Computed values

## La2FeRuAs2O2 [P-4m2], 99Ru Mössbauer spectrum
DFT (r2SCAN) results
quadrupole coupling (Ru): 0.18 mm/s
field gradient Vzz (Ru): 2.29 ×10²¹ V/m²

## Cr (110)/monolayer Bi2Te3 contact
r²SCAN+rVV10 with HSE06 band edges results
remark: the sheet didn't stay whole; this method failed a lab check: a barrier's change between two contacts, against spectra
electron barrier: -0.838 eV
hole barrier: 1.275 eV

## LaAuAs [P3m1, no. 156]
DFT (r2SCAN) results
quadrupole coupling size (Au): 70.9 MHz
highest NQR line (Au): 35.4 MHz

## ZrCoGe [Pnma]
r²SCAN with spin–orbit coupling results
magnetic anisotropy constant: 0.41 MJ/m³
magnetic anisotropy energy: 0.12 meV per magnetic atom

## MgAgAu [Imm2, no. 44], Mössbauer hyperfine parameters of 197Au
DFT (r2SCAN) results
quadrupole splitting (Au): -1.00 mm/s
field gradient Vzz (Au): -9.21 ×10²¹ V/m²
field gradient's asymmetry (Au): 0.34

## LaCo2GaC [Cmcm]
r²SCAN with spin–orbit coupling results
magnetic anisotropy constant: 0.27 MJ/m³
magnetic anisotropy energy: 0.065 meV per magnetic atom

## L-SbOF [Pnma], electrons
HSE06 with spin–orbit coupling results
highest power factor over relaxation time (with a coefficient of at least 100 microvolt per K, 600 K): 27 ×10¹⁰ W/(m K² s)

## Y2NiIrB2N2 [P-4m2]
DFT (r2SCAN) results
field gradient Vzz (Ir): 17.9 ×10²¹ V/m²
field gradient's asymmetry (Ir): 0.00
quadrupole coupling size (Ir): 353 MHz
highest NQR line (Ir): 177 MHz
field gradient Vzz (B): -1.09 ×10²¹ V/m²

## TiCo4Au [F-43m]
DFT (r2SCAN) results
elastic constant (C44): 71.9 GPa

## La3CuSnS7 [P63, no. 173]
r²SCAN with spin–orbit coupling results
undoped conductivity over relaxation time (900 K): 1.9e-05 ×10¹⁸ per Ω m s

## Ba4MgSi2N6 [Fddd, no. 70]
r²SCAN with spin–orbit coupling results
undoped conductivity over relaxation time (900 K): 9.6e-05 ×10¹⁸ per Ω m s

## Co2GaAl [P4/mmm]
DFT (r2SCAN) results
colour CIELAB (a*): 2
colour CIELAB (b*): 4
colour CIELAB (C*): 4

## Ba2Sr3In2 [C2/m, no. 12]
DFT (r2SCAN) results
quadrupole coupling size (In): 153 MHz
highest NQR line (In): 23.6 MHz

## B16Fe68Ta16 amorphous alloy
DFT (r2SCAN) results
remark: a learned potential made the glass; the density missed its lab check
Young's modulus: 148.405 GPa
mean coordination by solid-angle shells: 12.230
mean bond length by solid-angle shells: 2.56 Å

## SrIrCl6 [C2/c], 193Ir Mössbauer spectrum
r²SCAN+rVV10 results
quadrupole splitting (Ir): -2.73 mm/s
field gradient Vzz (Ir): -17.6 ×10²¹ V/m²
field gradient's asymmetry (Ir): 0.18

## AuSb2S2 [P21/m, no. 11], electron transport
r²SCAN with spin–orbit coupling results
remark: The undoped crystal's own electrons and holes change the coefficient by 10 μV/K or more up to 10²¹ per cm³ at 300 K, up to 10²¹ at 600 K and up to 10²¹ at 900 K, and the second set's often at heavier doping and lower temperature too. Those values, of which some even have their sign reversed, hang on the overlap, and on giving electrons and holes the same relaxation time. r2SCAN can close a real gap. HSE06 gives these bands no gap
Seebeck coefficient at 600 K (doping 1e+18 per cm³): 4 μV/K
Seebeck coefficient at 600 K (doping 1e+19 per cm³): 4 μV/K
Seebeck coefficient at 600 K (doping 1e+20 per cm³): 4 μV/K
Seebeck coefficient at 600 K (doping 1e+21 per cm³): 2 μV/K

## Sc2Co17 [R-3m]
r²SCAN with spin–orbit coupling results
magnetic anisotropy constant: -0.10 MJ/m³
magnetic anisotropy energy: -0.0088 meV per magnetic atom

## Cr6RuSi [Pm-3, no. 200]
r²SCAN with spin–orbit coupling results
magnetic anisotropy constant: 1.37 MJ/m³
magnetic anisotropy energy: 0.14 meV per magnetic atom

## LaNi2SnP [P4/nmm]
DFT (r2SCAN) results
elastic constant (C44): 23.0 GPa

## Ga3AlO6 [R-3, no. 148], Mg substitutional on Ga, site 6c at 0 0 0.18, in the growth that favours it most
r²SCAN with HSE06 band edges results
formation energy with Fermi level in mid gap: 0.68 eV

## Ca2Ir3Sn [R-3m, no. 166], Mössbauer hyperfine parameters of 193Ir
DFT (r2SCAN) results
quadrupole splitting (Ir): -3.47 mm/s
field gradient Vzz (Ir): -22.4 ×10²¹ V/m²
field gradient's asymmetry (Ir): 0.18

## Hf2AuZn2 [P4/mbm]
DFT (r2SCAN) results
quadrupole coupling size (Au): 210 MHz
highest NQR line (Au): 105 MHz

## ScFeRu4Ga2 [P4/mmm, no. 123]
r²SCAN with spin–orbit coupling results
magnetic anisotropy constant: 0.67 MJ/m³
magnetic anisotropy energy: 0.47 meV per magnetic atom

## Si (111) (Fd-3m)/ZrS2 (0001) (P-3m1)
r²SCAN+rVV10 results
work of separation: 1.17 J/m²
interface dipole: -1.20 eV

## MgS2O7 [P-1], at 300 K
DFT (r2SCAN) results
four phonon percent of heat carrying phonons scattering: 10
tunnelling percent of conductivity: 9

## Sc5Pt2Au2 [Cmce, no. 64]
DFT (r2SCAN) results
field gradient Vzz (Pt): 29.8 ×10²¹ V/m²
field gradient's asymmetry (Pt): 0.35
field gradient Vzz (Au): -18.4 ×10²¹ V/m²
field gradient's asymmetry (Au): 0.13
quadrupole coupling size (Au): 244 MHz
highest NQR line (Au): 122 MHz

## K2TcI2Cl4 [C2/m, no. 12]
r²SCAN with spin–orbit coupling results
orbital moments (spins along b, Tc): 0.047 μB
orbital moments (spins along b, Cl): 0.003 μB
orbital moments (spins along [−0.23 0 1], Tc): 0.050 μB
orbital moments (spins along [−0.23 0 1], Cl): 0.002 μB

## KV2O4(IO3)3 [Ima2, no. 46], on the r2SCAN structure
G₀W₀@HSE06 results
theoretical band gap: 3.41 eV

## RbPbCo2Cl8 [R-3]
DFT (r2SCAN) results
Curie temperature: 44 K
mean field temperature: 58 K
Curie Weiss temperature: 58 K
magnon bandwidth: 14 meV
spin wave stiffness: 52 meV Å²
exchange stiffness: 0.45 pJ/m

## AuSO4 [P-1, no. 2], at 300 K
r²SCAN+rVV10 results
lattice thermal conductivity within one 100 nm grain (a): 3.1 W/(m K)
lattice thermal conductivity within one 100 nm grain (b): 1.1 W/(m K)
lattice thermal conductivity within one 100 nm grain (c): 2.1 W/(m K)

## MgMnV2O6 [Cm]
r²SCAN with spin–orbit coupling results
magnetic anisotropy constant: 0.11 MJ/m³
magnetic anisotropy energy: 0.033 meV per magnetic atom

## ZnMnSnO4 [P4122, no. 91]
DFT (r2SCAN) results
Neel temperature: 62 K
mean field temperature: 196 K
Curie Weiss temperature: -195 K
magnon bandwidth: 20 meV
fastest magnon speed: 6.6 km/s
slowest magnon speed: 3.3 km/s